Calculated properties

- CoI3 (R-3), sheet, 1 layer: DFT-HSE06 ionization potential (IP) 6.05 eV
- CaZrO3 (Cmcm), (010) surface, 10.3 Å film: DFT-HSE06 ionization potential (IP) 3.94 eV
- monoclinic ScPb2BiO6 (P21/c), (0 1 0) surface plane, film thickness 11.7 Å: DFT (LDA) ionization potential (IP) 6.18 eV
- monoclinic InGa2Te3 (C2/m), isolated sheet, 1 ML: r2SCAN+D3(BJ) ionization potential (IP) 5.23 eV
- Y2O3 (yttrium(III) oxide), (001) surface slab, ≈13 Å thick, Y → Gd substitution at the outermost Y sites: HISS ionization potential (IP) 4.85 eV
- orthorhombic In2Al3Sb5 (Imm2), (1 0 0) surface plane, film thickness 8.9 Å: sX-LDA ionization potential (IP) 5.24 eV
- monoclinic NbVO5 (P21/m), (0 1 0) surface plane, film thickness 9.2 Å: vdW-DF ionization potential (IP) 6.54 eV
- trigonal In2Al2P3As (P3m1), (11-20) surface plane, film thickness 10.1 Å: DFT-PBEsol ionization potential (IP) 5.44 eV